DFT results

PBE+D3(BJ) gives a neutral Br vacancy in ZrNBr (Pmmn) (24-atom cell, from the pure elements) a formation energy of 3.96 eV.

GFN1-xTB (tight binding) predicts that Si5Ge3 (P-43m) has a highest Γ-point phonon frequency of the simulation cell of 411.8 cm-1 and an enthalpy of mixing ΔH_mix with respect to pure Fd-3m germanium and Fd-3m silicon of -68.48 meV atom⁻¹.

rev-vdW-DF2 gives a Fe-on-W substitution (Fe_W) in hexagonal Ta1 Te4 W1 (No. 187) (1 out of 4) a substitutional energy of 0.66 eV.

DFT-PBE gives a neutral O-site vacancy (V_O) in tetragonal TeO2 (tellurium dioxide) (No. 96) (in the tellurium-rich limit, using a cell of 24 atoms) a formation energy of 0.98 eV.

DFT-r2SCAN gives a neutral Mg antisite on the Zn site (Mg_Zn) in tetragonal ordered Mg0.5Zn0.5O (No. 115) (64-atom host supercell, chemical potentials taken from the elemental phases) a formation energy of -2.38 eV.

PET-OMat-S (machine-learned potential) gives tetragonal Mn2 Ni1 Pd1 (No. 123) an isotropic shear modulus μ (Hill approximation) of 47.92 GPa, a VRH-averaged elastic modulus E of 128.2 GPa, a C11 of 177.2 GPa, a C12 of 79.21 GPa, a C13 of 132.6 GPa and a C33 of 175.1 GPa.

DFT-PBEsol gives A15 trivanadium silicide (remark: doubtful) a DOS within ~0.4 eV of E_F of 1.143 states/eV per atom.

PBE+D3(BJ) predicts that a 2D form of monoclinic Mo1 Re1 S4 (No. 12) (2L) has an average nearest-neighbor distance of 2.386 angstrom, a thickness excluding van der Waals radii of 9.324 angstrom and an average interlayer spacing of 6.032 angstrom.

HSE06@PBE predicts that a 2D form of monoclinic AlSe (aluminum monoselenide) (No. 12) (2L) has a theoretical bandgap of 2.17 eV.

PET-OMAD-S (machine-learned potential) gives a neutral Si-site vacancy (V_Si) in cubic Pd1 Pt1 Si1 (No. 216) (24-atom host supercell, chemical potentials taken from the elemental phases) a formation energy of 2.34 eV.

DFT-r2SCAN gives monoclinic Cr1 Si4 W1 (No. 12) a DOS within ~0.4 eV of E_F of 0.118 states/eV per atom.

DFT-PBE predicts that a (100) film of TiAl3 (about 10 Å thick, with Ga for the outermost Al) has a work function Φ of 4.32 eV.

DFT-PBEsol gives MnP-type cobalt monophosphide a DOS within ~0.2 eV of E_F of 0.496 states/eV per atom.

DFT (LDA) gives rhombohedral Pb5 S3 Se1 Te1 (No. 160) (remark: doubtful: the gap is so narrow that the bands may be inverted) a hole effective mass (harmonic mean over directions) of 0.093 m_e.

DFT-PBE predicts that trigonal ordered InP0.5Sb0.5(11-20) surface (No. 156) (film 6.7 angstroms in thickness) has a theoretical minimum direct band gap of 1.091 eV.

HSE06@PBE predicts that the (001) surface of GaCl2 (Pnna) (9.5 Å film) has a theoretical bandgap of 4.86 eV.